At the HSE06 with independent particles level, O1-NiO2 in P-3m1 (wavelength: 589) shows an optical absorption coefficient at 589 nm (HSE06 bands) of 0 per μm and an ε∞ (HSE06-IPA) of 7.94. According to HSE06 with independent particles, ordered Pb2Hf0.5Ti0.5O4 in P-4b2 (wavelength: 589) has an optical absorption coefficient at 589 nm (HSE06 bands) of 0 per μm, an ε∞ (HSE06-IPA) of 4.75 and a HSE06 Abbe number of 16.7.